Computed values

hexafluorobutadiene adsorbed on amorphous SiO2 with 4.1 OH per nm², coverage 0.69 per nm², intact
functional: r²SCAN+rVV10
remark: one small patch, and a learned potential made the glass; the surface is metastable, as it has a lower form
deformation energy of the surface: 0.02 eV
E(adsorbate in adsorbed geometry) − E(relaxed free adsorbate): 0.02 eV
adsorbate-slab interaction energy, excluding deformation energies: -0.78 eV
dispersion component of the adsorption energy from the nonlocal correlation functional: -0.45 eV

a-InGaZnO₄ cooled at a rate of 270 × 10¹² K/s, Ga atom (bonded to 5 O at 1.83 to 2.17 Å), defect-free, quenched sample 1
functional: LAK on r²SCAN geometries
remark: such values missed their lab check; a learned potential made the glass
⁷¹Ga quadrupole coupling constant (C_Q): -16.3 MHz

CH3CH(CH3)CHC(CH3)CH3 adsorbed on Ru(10-15)
functional: optB88-vdW//rev-vdW-DF2
remark: the same calculation in rev-vdW-DF2 missed its lab check
E_ads (negative if bound): -1.91 eV
E_f (vs. CH₄(g), H₂(g)): 3.13 eV

a-Si₃N₄ with an areal density of 4.3 per nm² for NH₂ and 4.3 per nm² for NH, bis(cyclopentadienyl)ruthenium adsorbed on a full inhibitor layer of acetylacetone (enol) (bound by Hacac + NH2* → C5H7O2* + NH3; 3.4 per nm²), 1.16 nm² cell, gas at 10 Pa
functional: transition-state theory on ωB97M-V//r²SCAN+rVV10
remark: not checked against measurements; one patch of a glass that a learned potential made; the slab has a lower form; with estimated vibrations
base-10 logarithm of the equilibrium fractional coverage of the intact adsorbate at 250 °C, without reactions: -6.2

lone Ir ad-atom on Mo(211)
functional: transition-state theory on RPBE with r²SCAN+rVV10's prefactor
remark: the same calculation in r2SCAN+rVV10 missed its lab check on barriers
single-path hopping rate in the most favorable direction at 25 °C: 2400 s⁻¹
single-path hopping rate in the most favorable direction at 100 °C: 150000 s⁻¹
single-path hopping rate in the most favorable direction at 250 °C: 1.6e+07 s⁻¹
single-path hopping rate in the most favorable direction at 400 °C: 2.1e+08 s⁻¹

(OH + H)/Si(100)-(2×1) (one pair per dimer, all OH on one side of the row), C atom (in a molecule with no bond to the surface; bonded to H, O and 2 C) of intact adsorbed iPrOH, coverage 0.85 per nm²
functional: PBEsol ΔSCF on r²SCAN+rVV10 geometries
C 1s core-level binding energy (CLBE, from the surface's pre-adsorption vacuum level, aligned to one measured peak): 290.94 eV

monoclinic HfO₂(1̄11) hydroxylated to 2.3 bridged and 2.3 terminal OH groups/nm², surface Hf atom (bonded to 7 O; 1.6 Å below the adsorbate-free surface's top heavy atom) beside reacted SiMe3Cl (split into C3H9Si (on O) and Cl (on Hf)), coverage 0.76 per nm²
functional: r²SCAN ΔSCF on r²SCAN+rVV10 geometries
remark: its lab check passed, but had no case like this; other products may be lower; less sure for a transition metal in a compound
ΔBE(Hf 4f7/2) vs. the substrate peak: 0.22 eV
Hf 4f7/2 initial-state shift vs. the substrate line: 0.10 eV
final-state contribution to the Hf 4f7/2 core-level shift relative to the substrate peak: 0.12 eV